Computed values

## Ti5Si3 (space group P63/mcm), 0.2 at.% Ti-rich
r2SCAN + dilute-defect thermodynamics results
remark: this method missed its lab check on diffusion in compounds; uses lower magnetic states in which it wasn't relaxed
Arrhenius activation energy of D_c for the Ti antisite-vacancy pair at 300 °C, including defect formation and migration: 3.16 eV
effective E_a of diffusion by the divacancy mechanism at 300 °C, c direction, sum of formation and migration energies: 5.10 eV
effective activation energy of Si interstitial diffusion along the c axis at 300 °C (formation + migration): 5.13 eV
effective activation energy of Ti interstitial diffusion along the c axis at 300 °C (formation + migration): 2.71 eV

## H-terminated Si(100)-(2×1), one H per dimer atom, etch step (*Si)SiF3 + HF(g) → *SiH + SiF4(g) (HF breaking the last Si-Si back bond; once the site has reacted with 2 HF), 1.18 nm² surface cell
ωB97M-V//r2SCAN+rVV10 with a CCSD(T) cluster correction results
remark: r2SCAN+rVV10 missed its lab check on barriers
intrinsic activation energy (relative to the adsorbed reactant): 1.81 eV
relative energy of the transition state, with the separated reactants as zero: 1.58 eV
reverse activation barrier relative to the adsorbed products: 3.39 eV
largest cumulative energy rise from any state to a later one on the reaction and desorption pathway: 1.81 eV

## initially bare amorphous InGaZnO4, after adsorbing 7.7 HBr per nm², 1.16 nm² cell
HSE06//r2SCAN+rVV10 results
remark: a rebuilt layer, which a real surface needn't reach; one patch of a glass that a learned potential made
shift of the vacuum level from the unmodified surface, relative to the potential deep in the slab: 0.97 eV

## gas-phase reaction ZnCl2(NH3) → ZnCl2 + NH3
ωB97M-V//PBE0-D3(BJ) results
remark: not checked against measurements
bond dissociation enthalpy, ΔH_298: 82.5 kJ mol⁻¹
reaction Gibbs free energy at 298 K and 1 bar: 53 kJ mol⁻¹
reaction Gibbs free energy at 500 K and 1 bar: 32 kJ mol⁻¹
reaction Gibbs free energy at 700 K and 1 bar: 11 kJ mol⁻¹

## ZrPtAl (space group P-62c), after r2SCAN structural relaxation
DFT (PBEsol) results
average Fermi velocity: 2.17 ×10⁵ m/s

## amorphous indium gallium zinc oxide with an atomic ratio of In:Ga:Zn = 1:1:4, O atom (bonded to 1 In and 3 Zn; 3.79 Å from the defect) at interstitial H (charge -1; as a hydroxyl; nearest metals Zn at 2.2 Å, Zn at 2.7 Å, In at 2.7 Å, Zn at 2.7 Å and Zn at 2.8 Å)
DFT (r2SCAN) results
remark: such values missed their lab check; a learned potential made the glass; it may ionize in a larger cell; metals trap two of the electrons, and in HSE06 such forms are almost never as stable as charge +1; the sign means little, as η is near 1
C_Q (e²qQ/h) of ¹⁷O: 1.78 MHz
EFG asymmetry parameter η: 0.92

## single Cl2 molecule on a free-standing nanoporous h-BN monolayer (one N and its three nearest neighbours removed, 6 pore-edge atoms substituted by O)
r2SCAN+rVV10 results
change in zero-point energy on going from the free gas to the transition state for passing through: 0.040 eV

## SnH2(NCO)⁻ formation by electron attachment to gas-phase SnH3(NCO) with loss of a neutral hydrogen atom
PBE0-D3(BJ)//ωB97X-D3(BJ) results
remark: not checked against measurements
0 K thermochemical threshold energy: 0.42 eV

## reaction Mo(N(CH3)2)2* → Mo(CH3NCH2)(N(CH3)2)* + H* on Si-terminated hexagonal MoSi2(10-11)
harmonic transition-state theory on RPBE//rev-vdW-DF2 results
remark: the barrier may be too low, as DFT didn't follow the whole path
log10 of the forward rate constant in s⁻¹ at 200 °C: 6.2
log10 of the forward rate constant in s⁻¹ at 300 °C: 7.4
log10 of the forward rate constant in s⁻¹ at 400 °C: 8.3
log10 of the reverse rate constant in s⁻¹ at 300 °C, per site at unit coverages: 5.3

## (La, Ga) co-substituted perovskite SrTiO3 (4 La on Sr sites and 4 Ga on Ti sites per 8 formula units), constant-strain, single-domain values at 0 K for one stress-free quasirandom P1 structure, pseudocubic axes ordered a ≤ b ≤ c
r2SCAN+rVV10 with PBEsol's Born charges and ε∞ results
remark: this method missed its lab check; the cell is polar, so this may be a frozen ferroelectric's response; omits the quantum motion that keeps real SrTiO3 non-polar
lowest principal static dielectric constant: 47.9
intermediate principal static dielectric constant: 58.4
largest principal zero-frequency dielectric constant: 67.1

## bare Cu(111), reaction HfCp(NMe2)3 → C11H22HfN3* + H* (by C-H scission; HfCp(NMe2)3 = (cyclopentadienyl)tris(dimethylamido)hafnium) at a full inhibitor layer of methanesulfonic acid (bound by MeSO3H → CH3SO3* + ½ H2; 5.4 per nm²), 1.48 nm² cell, gas at 10 Pa
transition-state theory on optB88-vdW//r2SCAN+rVV10 results
remark: not checked against measurements; a spectator ligand has slipped on or left its metal; an unconfirmed saddle; the inhibitors move aside, over an unknown barrier; the reference layer relaxed to a lower form; with estimated vibrations
activation energy for reaction out of the adsorbed state from the Arrhenius equation at 250 °C: 1.69 eV
base-10 logarithm of the unimolecular rate constant from the adsorbed state in s⁻¹ at 250 °C: -3.6
log10 of the reverse rate constant in s⁻¹ at 250 °C: 1.8
log10 of the reaction probability at 250 °C: -14.8

## Si-terminated tetragonal WSi2(112) with an adlayer of H atoms, surface cell area 1.24 nm²
optB88-vdW//rev-vdW-DF2 results
remark: not checked against measurements; the surface itself rearranges; may be far too high, as forms that rebuild the surface were set aside
mean reaction energy per adsorbate for forming the adlayer from H2(g), at 23.3 nm⁻²: -0.05 eV